At the r²SCAN level, tetragonal Zr<sub>2</sub>Sb (space group P4/nmm) shows a theoretical band gap of 0.00 eV.
According to PBEsol, V4Mn2Ir5Ru (space group I4/mmm) has a theoretical band gap of 0.00 eV.
According to HSE06, tetragonal SrScAs (space group P4/nmm) has a theoretical band gap of 0.00 eV.
According to TM, orthorhombic ordered HgS<sub>0.75</sub>Te<sub>0.25</sub> (space group Pmn2<sub>1</sub>) has a theoretical band gap of 0.00 eV.
According to TM, rhombohedral Cd<sub>6</sub>ZnSe<sub>3</sub>Te<sub>4</sub> (space group R3m) has a theoretical band gap of 0.45 eV.
At the MS-B86bl level, tetragonal Mg<sub>2</sub>AgInSe<sub>4</sub> (space group I-42m) shows a theoretical band gap of 1.48 eV.
According to LDA, SrCa3Ge4 (space group Cm) has a theoretical band gap of 0.00 eV.
According to r²SCAN+SOC, rhombohedral ordered Mg<sub>0.4</sub>Cd<sub>0.4</sub>Hg<sub>0.2</sub>Te (space group R3m) ((0001) biaxial strain, ε = -3.6%) has a theoretical band gap of 0.72 eV.
At the LDA level, monoclinic NbVMoO<sub>8</sub> (space group Cm) shows a theoretical band gap of 0.99 eV.
According to HSE06, rhombohedral Au<sub>2</sub>SiSb (space group R3m) has a theoretical band gap of 0.00 eV.
According to HSE06, InGa3NAs3 (space group Amm2) has a theoretical band gap of 0.00 eV.
At the MGGAC level, rhombohedral Ca<sub>2</sub>CuO<sub>2</sub>I (space group R-3m) shows a theoretical band gap of 3.00 eV.
According to LDA, B1 PbS (-0.5% [110] uniaxial strain) has a theoretical band gap of 0.00 eV. Measurements on unstrained PbS (Fm-3m) find a band gap of 0.4 eV (bulk).
According to HSE06, triclinic TlPS<sub>2</sub>Se<sub>2</sub> (space group P1) has a theoretical band gap of 2.12 eV.
At the HSE06 level, CaPd3Au2 (space group P6/mmm) shows a theoretical band gap of 0.00 eV.
At the HSE06 level, orthorhombic ordered Zn<sub>0.5</sub>Cd<sub>0.5</sub>S (space group Pmc2<sub>1</sub>) shows a theoretical band gap of 2.65 eV.